Si on C's site (charge 0; 2.0 Å into the 4H-SiC from the interface; nearest its centre are Si at 0.0 Å, C at 2.0 Å and Si at 2.2 Å) in a stack of SiO2 on 4H-SiC(11-20) was studied in PBEsol on HSE06 geometries (remark: atoms' shifts narrowly missed their lab check; one small model of the interface), where its initial-state C 1s binding energy shift due to the defect, for a single atom 2.0 Å from the defect centre equals -1.41 eV, its change in Si 2p binding energy on introducing the defect (initial-state model, single atom, lower in value of 2 kinds of site 2.2 Å from the defect centre) equals -0.61 eV, its initial-state ΔBE(Si 2p) due to the defect (single atom, higher ΔBE of 2 site types 2.2 Å from defect center) equals -0.49 eV, its initial-state Si 2p binding energy shift due to the defect, for a single atom 2.3 Å from the defect centre equals -0.01 eV, its initial-state Si 2p binding energy shift due to the defect, for a single atom 2.6 Å from the defect centre equals -0.09 eV and its initial-state O 1s binding energy shift due to the defect, for a single atom 2.7 Å from the defect centre equals -0.13 eV.